formula; system; method; remark; electron-impact ionization rate constant (Maxwellian EEDF, T_e = 2 eV) [m³/s]; electron-impact ionization rate constant (Maxwellian EEDF, T_e = 3 eV) [m³/s]; electron-impact ionization rate constant (Maxwellian EEDF, T_e = 5 eV) [m³/s]; electron-impact ionization rate constant (Maxwellian EEDF, T_e = 10 eV) [m³/s]
gaseous LaCl2(NiPr2); name: dichloro(diisopropylamido)lanthanum; binary-encounter-Bethe (BEB) theory on G0W0 levels//ωB97X-D3(BJ); not checked against measurements; 1e-15; 7.7e-15; 4.8e-14; 2.4e-13
gaseous SnCl2; name: tin dichloride; binary-encounter-Bethe (BEB) theory on G0W0 levels//ωB97X-D3(BJ); not checked against measurements; 3.3e-16; 2.8e-15; 1.8e-14; 9e-14
gaseous Mg(OH)(OMe); name: hydroxo(methoxo)magnesium; binary-encounter-Bethe (BEB) theory on G0W0 levels//ωB97X-D3(BJ); not checked against measurements; 2.7e-16; 2.1e-15; 1.4e-14; 6.8e-14
gaseous SiF3; name: silicon trifluoride; binary-encounter-Bethe (BEB) theory on G0W0 levels//ωB97X-D3(BJ); not checked against measurements; 3.6e-17; 3.9e-16; 3.5e-15; 2.6e-14